Calculated properties

1. Cs₃F₅OV in I4mm, no. 107: r2SCAN+U average on-site plus induced spin moment μs per V 1 μ_B
2. BaNiO₅Tm₂ in Pnma, no. 62: r2SCAN+U average on-site plus induced spin moment μs per Ni 2 μ_B
3. schafarzikite (FeO₄Sb₂): r2SCAN+U average on-site plus induced spin moment μs per Fe 4 μ_B
4. AgF₆Zn in R-3, no. 148: r²SCAN average on-site plus induced spin moment μs per Ag 1 μ_B
5. CdCl₅CoK in C2/c, no. 15: r2SCAN+U+rVV10 average on-site plus induced spin moment μs per Co 3 μ_B
6. Ca₂IrRhZn in Imm2, no. 44: r²SCAN average on-site plus induced spin moment μs per Rh 0.31 μ_B, average on-site plus induced spin moment μs per Ir 0.25 μ_B
7. AgCdCl6 in P-1: r2SCAN+rVV10 average on-site plus induced spin moment μs per Ag 1 μ_B
8. MgNi2O3 in P-3m1: r²SCAN average on-site plus induced spin moment μs per Ni 1.91 μ_B
9. FeSe₄Ta₂ in C2/m, no. 12: r²SCAN average on-site plus induced spin moment μs per Fe 3.76 μ_B
10. Fe2HfF8 in I-42m: r2SCAN+U average on-site plus induced spin moment μs per Fe 4 μ_B
11. Cl₈Ga₂V in C2/c, no. 15: r2SCAN+U+rVV10 average on-site plus induced spin moment μs per V 3 μ_B
12. C₂CoNa₂O₆ in P-1, no. 2: r2SCAN+U average on-site plus induced spin moment μs per Co 3 μ_B
13. Br₈MnNa₃Tl₃ in R-3m, no. 166: r2SCAN+U+rVV10 average on-site plus induced spin moment μs per Mn 5 μ_B
14. Cl₆Ga₂I₂Mn in C2/m, no. 12: r2SCAN+U+rVV10 average on-site plus induced spin moment μs per Mn 5 μ_B
15. GdYV2O8 in I-4m2: r²SCAN average on-site plus induced spin moment μs per Gd 7 μ_B
16. GaNbV in Imma, no. 74: r²SCAN (remark: With all its spins parallel, the crystal lies 8.0 meV per spin above this order in r2SCAN, which is far less than in the model. So its spins don't follow the model, and none of these values can be relied on) average on-site plus induced spin moment μs per V 0.59 μ_B
17. B₂Co₃Tm in P6/mmm, no. 191: r²SCAN average on-site plus induced spin moment μs per Co 0.37 μ_B
18. NiPtCl6 in P-31c: r2SCAN+U+rVV10 average on-site plus induced spin moment μs per Ni 2 μ_B
19. CrO₆ScTe in P-31c, no. 163: r2SCAN+U average on-site plus induced spin moment μs per Cr 3 μ_B
20. BeCrKS₃ in Cmcm, no. 63: r²SCAN average on-site plus induced spin moment μs per Cr 3 μ_B
21. F₁₁Pd₂Sr in I4/mcm, no. 140: r²SCAN average on-site plus induced spin moment μs per Pd 0.49 μ_B
22. BaMnSbF in P4/nmm: r²SCAN average on-site plus induced spin moment μs per Mn 4.64 μ_B
23. FeS₆Ti₃ in R-3, no. 148: r²SCAN average on-site plus induced spin moment μs per Fe 2.27 μ_B
24. zincblende manganese telluride: r²SCAN average on-site plus induced spin moment μs per Mn 4.8 μ_B